Simulation summary

crystal; space group; case; functional; result
CaPd4Si2; P42/mnm; (100) surface; r2SCAN meta-GGA; electron work function 3.15 eV
trigonal Ca2MgO3; P-3m1; -; r2SCAN+U, scaled to measurement; r²SCAN+U emission energy Eem of Mn²⁺ 1.80 eV